Formula; Space group; System; Functional; CQ(⁷³Ge) [MHz]; Spin-up minus spin-down electron count in the atom's Voronoi cell [electrons]
rutile GeO2; P42/mnm; Au on Ge's site, charge -1, spin 1, about D2h symmetry, nucleus: Ge with 6 O at 1.82 to 1.94 Å, 2.92 Å from the atom with the most spin, mean of 2 alike; DD-PBE0 on HSE06 geometries; -31.2; -0.001